DFT (r2SCAN) run on Ag2P3O9 (P63/mcm) finished: spontaneous magnetization = 0.063 T, spin polarization at the Fermi level = -96 %
r²SCAN with spin–orbit coupling run on PbZrO₃ (Imma), holes finished: maximum PF/τ at 300 K = 9.8 ×10¹⁰ W/(m K² s), maximum PF/τ at 600 K = 28 ×10¹⁰ W/(m K² s), maximum PF/τ at 900 K = 43 ×10¹⁰ W/(m K² s)